Simulation summary

GGA-PBEsol gives SnSi3Ge4 (Amm2) (+1.2% uniaxial strain along [010]) an elastic strain energy of 1.122 meV per atom and a uniaxial stress (tension positive) of 1.340 GPa.
MACE-MPA-0 (machine-learned potential) predicts that Ba6SiGeO10 (I-42m) (-0.5% biaxial strain in the (110) plane) has an average volume per atom of 17.8 Å^3/atom.
PET-OMAD-S (machine-learned potential) predicts that AlGaN2 (P3m1) (remark: without LO-TO splitting) has an ω_max(Γ) of 692 cm-1.
GGA-PBEsol gives SrAl2SnO6 (P4/mmm) a density of states N(E) averaged over approximately E_F ± 0.2 eV of 0.234 states/eV per atom.
GGA-PBE gives B2 TaRu (remark: doubtful: the cell is unstable against strain in DFT) an elastic stiffness c11 of 121.5 GPa, an elastic stiffness c12 of 318.5 GPa and an elastic stiffness c44 of 83.63 GPa.
HSE03 predicts that Li2TaNbO6 (R-3) has a calculated E_gap of 4.03 eV.
PET-OMat-S (machine-learned potential) predicts that Ti2WAl5 (Pmm2) (+2% biaxial strain in the (001) plane) has an elastic strain energy of 6.413 meV per atom and a mean in-plane normal stress in the tension-positive convention of 3.238 GPa.
GGA-PBEsol gives PbLaTi2O6 (R32) (on the lattice of PbLaFe2O6) an average nearest-neighbor distance ⟨d_NN⟩ of 2.031 Å and a ⟨d⟩ from the Ti site to its 6 NNs of 1.923 Å.
WC gives GaBAs2 (R3m) (remark: doubtful: it includes the strain energy of another functional's geometry) a formation energy of 0.05 eV per atom.
GGA-PBEsol predicts that B2PN (P-4m2) has a Debye characteristic temperature from elastic data of 1305 K.
GGA-PBE gives CdIn2GeO6 (P-6m2) (at 5 GPa) a relative volume change of -4.431 %.
PET-OMat-S (machine-learned potential) gives TlAlSe2 (I4/mcm) an average volume per atom of 27.5 Å^3/atom.